Computed values

crystal & space group & system & method & result \\
\hline
lanthanum lutetium bismuth antimonide La$_3$LuBiSb$_3$ & #38 & - & PBEsol & formation energy from the elements -1.1 eV per atom \\
Ag$_3$Cd$_2$CuGe$_2$S$_2$Te$_6$ & No. 1 & external pressure of 8 GPa & PBE0 & theoretical band-gap energy 1.9 eV \\
Pb2SnTiO6 & R3m & - & PBEsol & harmonic mean of the directional hole effective masses 0.737 m0; energy relative to the Fm-3m phase -9.93 meV per atom \\
NiPdSi & No. 129 & - & PBEsol+DMFT & largest local d moment surviving at long times in the paramagnet 0.047 Bohr magnetons; highest instantaneous on-site magnetic moment of the d electrons 0.982 Bohr magnetons; quasiparticle mass enhancement 1.142 \\
Mg$_3$S$_6$Se$_2$Zn$_5$ & No. 156 & in the unit cell of Cd$_3$Zn$_5$S$_6$Se$_2$ & PBEsol & harmonic mean of the directional hole effective masses 0.439 m0 \\
Hg$_3$PbTe$_4$ & No. 121 & - & PBEsol & C$_{11}$ 42.56 GPa; C$_{12}$ 35.31 GPa; C$_{13}$ 33.70 GPa; C$_{33}$ 44.13 GPa; C$_{44}$ -1.80 GPa \\
LaMgNi & No. 12 & external pressure of 2 GPa & HSE06 & density of electronic states g(E) within roughly 0.2 eV on either side of the Fermi level 0.483 states/eV per atom \\
Sr2NiTaO6 & Fm-3m & spins alternating (111) planes & r2SCAN & magnetic moment 0.0 μ_B/atom \\
CoRhTaZn & No. 216 & (110) plane strained biaxially by +1.2% & PBEsol & density 12.40 g/cc; average nearest-neighbor distance ⟨d$_{NN}$⟩ 2.583 Å; distance from rhodium to the closest atom in its first coordination shell 2.592 Å; maximum first-shell Rh–neighbour separation r$_{max}$ 2.626 Å; lattice strain Δd/d$_0$ of the (110) planes -1.291 % \\
Ag$_2$S$_4$SiZn & No. 7 & external pressure of 3 GPa & PBEsol+D3 & harmonic mean of the directional hole effective masses 0.845 m0 \\
BiCsSr & No. 129 & - & HSEsol & energy at which optical absorption first reaches 10 per micrometre 2.115 eV; optical reflectance for 589 nm light 30.04 %; real refractive index (589 nm) 3.358; optical extinction coefficient at a wavelength of 589 nm 0.455; real refractive index (193 nm) 0.965; optical extinction coefficient at a wavelength of 193 nm 0.960 \\
AlH$_5$Na$_2$ & No. 123 & under biaxial strain of +3.6% in the (110) plane, other dimensions fixed & r2SCAN & electron effective mass m* 0.45 m0 \\